Computed values

## Pb3Sn2S2Se3 (space group R-3m, #166)
PET-MAD-S 1.6 (machine-learned potential) results
lowest zone-center optical phonon frequency (negative if imaginary): 11.01 1/cm

## K2LiOs2O6 (space group R-3, #148)
SevenNet-l3i5 (machine-learned potential) results
lowest zone-center optical phonon frequency (negative if imaginary): 76.41 1/cm